Crystal & Space group & Case & Theory & Result \\
\hline
AlBN$_{2}$ & R3m, no. 160 & -3% biaxial strain parallel to (11$\bar{2}$0), zero out-of-plane strain & PBEsol & mean distance to the nearest neighbour 1.600 Å; shortest distance from Al to its first shell of neighbours 1.770 Å; longest distance from Al to its first shell of neighbours 1.828 Å \\
AgLi & R$\bar{3}$m, no. 166 & - & LDA & density of states within about 0.4 eV of the Fermi level 0.276 states/eV per atom \\